According to PBEsol, CuAl2 [I4/mmm] has a mass per unit volume of 4.556 g cm⁻³, a mean nearest-neighbor separation of 2.607 angstrom, a lattice parameter a of 2.762 angstrom, a c-axis lattice parameter of 11.23 angstrom and an average of the 14 shortest interatomic distances from the Cu site of 2.834 angstrom. Experiment gives CuAl2 (I4/mmm) a = 4.04, c = 5.8 Å (θ', tetragonal, precipitate in Al-Li alloys). Experiment gives CuAl2 (θ, tetragonal, I4/mcm) a density of 4.34 g/cm³.